Computed values

the reaction RhCl(PF3)2* + Si* → Rh(PF3)2* + SiCl* on Si-terminated MnP-type RhSi(011) (axes b < a < c) by rev-vdW-DF2 => dTS(Rh-Cl), breaking bond 2.55 Å, TS Cl···Si distance (bond formation) 2.71 Å, TS imaginary mode frequency with a frozen slab (absolute value) 74 1/cm, net adsorbate charge at the transition state from Bader analysis -0.23 e, E_ZPE(TS) − E_ZPE(IS) -0.01 eV